## W<sub>2</sub>MoN<sub>3</sub> [No. 189], (10-10) surface plane, 4.3 Å slab
PET-MAD-S 1.6 (machine-learned potential) results
surface energy σ: 2.46 J/m2

## InGa<sub>3</sub>AlAs<sub>5</sub> [No. 44], (010) surface plane, 6.1 Å slab
GGA-PBEsol results
surface energy σ: 0.72 J/m2

## ordered Hf<sub>0.5</sub>Ti<sub>0.5</sub>C [No. 123], (110) surface plane, 11.2 Å slab
GGA-PBE results
remark: doubtful: it includes the strain energy of another functional's geometry
surface energy σ: 1.60 J/m2

## ZrGeO<sub>4</sub> (zirconium germanate) [No. 65], (010) surface plane, 13.4 Å slab
rigid-ion Morse (force field) results
surface energy σ: 2.14 J/m2

## Ni<sub>3</sub>Ga<sub>4</sub> [No. 12], (001) surface plane, 9.1 Å slab
SevenNet-0 (machine-learned potential) results
surface energy σ: 1.08 J/m2

## CaCd<sub>3</sub> [No. 221], (111) surface plane, 13.2 Å slab
GGA-PBEsol results
surface energy σ: 0.56 J/m2

## MgHgSeTe [No. 160], (11-20) surface plane, 8.9 Å slab
SevenNet-l3i5 (machine-learned potential) results
surface energy σ: 0.19 J/m2

## β-tin silicon [No. 141], (110) surface plane, 8.5 Å slab
PET-OMat-S (machine-learned potential) results
surface energy σ: 1.07 J/m2
observed: Si (Fd-3m): surface energy 1.81 J/m² (single crystal, (110) face, double cantilever beam)

## zinc-blende ZnS, (110) surface plane, 15.4 Å slab
PET-OMAD-S (machine-learned potential) results
surface energy σ: 0.51 J/m2

## ordered Cd<sub>0.4</sub>Zn<sub>0.6</sub>S [No. 160], (11-20) surface plane, 5.9 Å slab
PBE+D3(BJ) results
remark: doubtful: it includes the strain energy of another functional's geometry
surface energy σ: 0.59 J/m2

## SrAuBi [No. 194], (11-20) surface plane, 4.9 Å slab
GGA-PBE results
surface energy σ: 0.50 J/m2

## PbBr<sub>2</sub> (lead dibromide) [No. 136], (100) surface plane, 7.0 Å slab
PET-OMAD-S (machine-learned potential) results
surface energy σ: 0.13 J/m2

## MgZr3 [Pm-3m], (111) surface, 7.7 Å film
PW91 results
remark: doubtful: it includes the strain energy of another functional's geometry
surface energy σ: 1.52 J/m2

## Bi2Sb2Se3Te3 [Cm], (010) surface, 6.3 Å film
GGA-PBEsol results
remark: doubtful: it includes the strain energy of another functional's geometry
surface energy σ: 0.56 J/m2

## ScAlO<sub>3</sub> (scandium aluminate) [No. 161], (11-20) surface plane, 7.7 Å slab
SevenNet-0 (machine-learned potential) results
surface energy σ: 1.38 J/m2

## CdHg<sub>2</sub>Zn<sub>3</sub>Se<sub>6</sub> [No. 8], (010) surface plane, 6.3 Å slab
MACE-MPA-0 (machine-learned potential) results
surface energy σ: 0.20 J/m2